First-principles data

Within rev-vdW-DF2, gaseous Ti(C15H21N3Si)(NMe2)2 (C15H21N3Si has SMILES Cc1c(C)c(C)[c-]([Si](C)(C)[N-]c2ncccn2)c1C) (from the crystal with space group P21/c, 8 formula units per primitive cell) is found to have an electric dipole moment of 1.68 D, a mean r(Ti–N) of 1.962 Å and a mean r(Ti–C) of 2.403 Å.